DFT results

HfTi$_5$In$_6$ (Immm, orthorhombic) | r²SCAN | net spin moment: 0.0 μB per atom
Y6ScZn2 (C2/m) | r²SCAN | net spin moment: 0.1 μB per atom
Rb$_2$K$_3$TeO$_6$ (C2/m, monoclinic) | r²SCAN | net spin moment: 0.1 μB per atom
CaMnRuGe$_2$ (I$\bar{4}$m2, tetragonal) | r²SCAN | net spin moment: 0.6 μB per atom
C14H12CuN6O2S2 (P-1) | r²SCAN+rVV10 | net spin moment: 0.0 μB per atom
CaCrMnP$_2$ (I$\bar{4}$m2, tetragonal) | r²SCAN | net spin moment: 0.0 μB per atom
CuFeTeO$_6$ (P4$_2$nm, tetragonal) | r²SCAN+U | net spin moment: 0.3 μB per atom
Ba$_2$GeN (Pnma, orthorhombic) | r²SCAN+rVV10 | net spin moment: 0.1 μB per atom
CsGdNiO$_3$ (Cmcm, orthorhombic) | r²SCAN+U | net spin moment: 0.0 μB per atom
Y$_3$TiAl$_8$ (R3m, rhombohedral) | r²SCAN | net spin moment: 0.0 μB per atom
ordered Zr$_{0.5}$Ti$_{2.5}$Nb (Fmm2, orthorhombic) | r²SCAN | net spin moment: 0.0 μB per atom
Y$_2$CoCdC (P4/mmm, tetragonal) | r²SCAN | net spin moment: 0.0 μB per atom